{"compound": "monoclinic HfO2(-111) hydroxylated to 2.3 bridged and 2.3 terminal OH groups/nm²", "system": "surface Hf atom (bonded to 6 O, and to O of the adsorbate; 1.6 Å below the adsorbate-free surface's top heavy atom; one of 2 alike) beside intact adsorbed SiPh(OMe)3, coverage 0.76 per nm²", "method": "PBEsol ΔSCF on r2SCAN+rVV10 geometries", "remark": "its lab check passed, but had no case like this; less sure for a transition metal in a compound", "binding energy offset of the hafnium 4f7/2 photoemission peak from the substrate's own peak [eV]": 0.11}